Computed values

crystal	system	method	remark	log10 of the ratio of the uptake rate on Ru(0001) to that on HfO2 at 150 °C	log10 of the ratio of the uptake rate on Ru(0001) to that on HfO2 at 250 °C	log10 of the ratio of the uptake rate on Ru(0001) to that on HfO2 at 350 °C
clean Ru(0001) vs. amorphous HfO2 with 6.7 OH/nm²	initial uptake of HfI4 after the inhibitor butanal (100 Pa; a full layer wherever it stays), p_precursor = 10 Pa	transition-state theory on optB88-vdW//r2SCAN+rVV10 (no better than guessing on published processes)	r2SCAN+rVV10 missed its lab check on sticking probabilities; first steps on ideal surfaces, not a film's selectivity; one patch of a glass that a learned potential made; this approach missed its lab check on selectivity; uptake on HfO2 is rough; uptake on Ru(0001) is rough	-1.0	-1.9	-2.5